Simulation summary

When the CrF8Sc2 (110) surface (C2/m) (5.1 Å film) is calculated with HISS, the net spin moment is 0.36 μB per atom.
We ran N12 on Au9MnTa2 (P4/mmm) and found that its net spin moment is 0.38 μB per atom.
When the (10-11) surface of CoCu (R-3m) (6.4 Å film) is calculated with DFT-HSE06, the net spin moment is 0.97 μB per atom.
When Co3Pt5 (P4/mmm) is calculated with r²SCAN+SOC, the net spin moment is 0.99 μB per atom.
We ran DFT-r2SCAN on the CoCu4 (10-11) surface (R-3m) (8.6 Å film) and found that its net spin moment is 0.37 μB per atom.
When Co2LaO5Sr (P4/mmm) is calculated with DFT-PBEsol, the net spin moment is 0.38 μB per atom.
When the F8NiY2 (110) surface (C2/m) (11.0 Å film) is calculated with DFT (LDA), the net spin moment is 0.18 μB per atom.
We ran DFT-PBEsol on the MgZn2-type Ni2U (10-10) surface (4.2 Å film) and found that its net spin moment is 0.78 μB per atom.
When the Cl6MnSnTl2 (11-20) surface (R-3) (3.7 Å film) is calculated with DFT-PBEsol (remark: not the ground state), the net spin moment is 0.50 μB per atom.
We ran DFT-r2SCAN on Co7FeSnTa3 (R3m) and found that its net spin moment is 0.90 μB per atom.
When the (100) surface of BaMn2Bi2 (I4/mmm) (6.8 Å film) is calculated with HSE12 (remark: not the ground state), the net spin moment is 1.73 μB per atom.
We ran DFT-PBEsol on Co2Fe2Mn (P-1) and found that its net spin moment is 2.08 μB per atom.